Task: estimate the r2SCAN+rVV10 result for a freestanding HfO2 membrane with (-111) faces and 6 cation layers, derived from the monoclinic P21/c polymorph (bare, doped with 2 N for O and 1 O vacancy per 44 Å² cell, dopants in the outermost cation layer) (remark: not checked against measurements).
Answer: nitrogen doping energy ΔE for film + NH3 → doped film + H2O 2.813 eV per N and vacuum-level offset of the doped film minus that of the undoped film (dopant-side face relative to the opposite face) -0.38 eV

Task: estimate the r2SCAN+rVV10 result for a t-Hf0.5Zr0.5O2 (101) slab in vacuum (P42/nmc, 6 cation layers) (indexed on a 3.6 × 3.6 × 5.2 Å cell, Hf and Zr in alternate planes, bare, doped with 2 N for O and 1 O vacancy per 45 Å² cell, dopants in the middle layers) (remark: not checked against measurements; the doped film is only metastable).
Answer: nitrogen doping energy ΔE for film + NH3 → doped film + H2O 3.003 eV per N and absolute change on doping in the vacuum-level difference between the two faces 0.51 eV